## C₂₈H₁₄O₆ [P2₁/c], pressure: 8 GPa
DFT-r2SCAN results
m_e*: 1.57 m_0

## Ti₃Si₄C₇ [R3m], +2.4% biaxial strain in (0001), no Poisson relaxation
DFT-PBEsol results
remark: doubtful
m_e*: 0.84 m_0

## C₉Fe₃O₉Te₂ [P-1], pressure: 0.5 GPa
rVV10 results
remark: doubtful
m_e*: 4.35 m_0

## C₂H₈IN [C2/m]
N12 results
m_e*: 0.79 m_0

## RhBaO₆Br [P312]
DFT-r2SCAN results
remark: doubtful: two programs disagree under PBEsol
m_e*: 2.02 m_0

## MoSeTe [Cm], ε_biax = -1.5% in the (100) plane
DFT-r2SCAN results
remark: doubtful
m_e*: 0.54 m_0

## Ge₂Sn₂STe₃ [P4mm]
v2-sregTM results
remark: doubtful: the gap is so narrow that the bands may be inverted
m_e*: 0.20 m_0

## XeC₂O₄F₂ [C2/m], pressure: 3 GPa
HSE06+D3(BJ) results
m_e*: 1.87 m_0

## Zn₂Si₂SbPAs₂ [C2]
EV93 results
m_e*: 0.20 m_0

## PtPdSe₂O₆ [P-1]
rev-vdW-DF2 results
m_e*: 1.45 m_0

## K₅CsAs₂ [P3m1]
SCAN+rVV10 results
m_e*: 0.16 m_0

## C₁₈H₁₀Cl₂O₂S₂ [P-1], pressure: 0.5 GPa
rVV10 results
remark: doubtful
m_e*: 4.84 m_0

## C6Cl2N2S4 [P21/c], at 6 GPa
HSE06+D3(BJ) results
m_e*: 0.84 m_0

## Mg2Pb3SSe4 [R3m]
DFT-PBEsol results
m_e*: 0.69 m_0

## InYBi₂O₆ [Pc], +2.4% biaxial strain in (001), no Poisson relaxation
DFT-r2SCAN results
remark: doubtful
m_e*: 0.67 m_0

## IrCaNaH₆ [P4/nmm], ε_biax = -0.8% in the (001) plane
DFT-HSE06 results
m_e*: 0.53 m_0

## AgCaTeBr [R-3m], using the CaAgTeI cell parameters
rMS-RPBEl results
m_e*: 0.34 m_0

## TiLiNaTeO₆ [R3]
DFT-PBEsol results
remark: doubtful
m_e*: 0.87 m_0

## Sr₃WO₆ (tristrontium tungstate) [C2/m], ε_biax = +1% in the (010) plane
DFT-PBEsol results
m_e*: 0.93 m_0

## WO₃ (tungstic oxide) [P-42₁m], -0.8% uniaxial strain parallel to [001]
SOGGA11 results
remark: doubtful
m_e*: 0.29 m_0
observed: unstrained WO3 (P21/c): electron mass = 0.9 m_e (298 K, approximate value)

## Bi₅Co₅V₄ [I-4]
DFT-PBEsol results
m_e*: 1.11 m_0

## GaBa₂SbO₆ [Fm-3m]
DFT-PBEsol results
m_e*: 0.13 m_0

## C11H15CuCl2N2O2 [P1], at 2 GPa
mTASK results
remark: doubtful
m_e*: 5.22 m_0

## AlKS₂ [C2]
DFT-HSE06 results
m_e*: 0.38 m_0

## GeO₂ (germanium oxide) [Ama2]
DFT-r2SCAN results
m_e*: 0.49 m_0

## MgNa2SnTe4 [I-4]
DFT-r2SCAN results
remark: doubtful: it relaxed to a cell whose proportions differ from the given one's by over 8%
m_e*: 0.80 m_0

## K2AgAuO2 [C2/m]
DFT-r2SCAN results
m_e*: 1.03 m_0

## C7H5FO2 [P21]
r²SCAN+rVV10 results
m_e*: 3.06 m_0

## wurtzite ZnTe [P63mc], +2% uniaxial strain along [11-20], other dimensions held
DFT-HSE06 results
m_e*: 0.11 m_0
observed: unstrained ZnTe (phase not stated): electron mass = 0.122 m_e (3.5 K, cyclotron resonance)

## C₂N₄O₄S₃ [C2/c], pressure: 3 GPa
SCAN+rVV10 results
m_e*: 2.66 m_0

## AlYCl₆ [C2]
rev-vdW-DF2 results
remark: doubtful
m_e*: 1.23 m_0

## Sn₂Sc₂O₇ [Fd-3m]
DFT-PBEsol results
m_e*: 0.39 m_0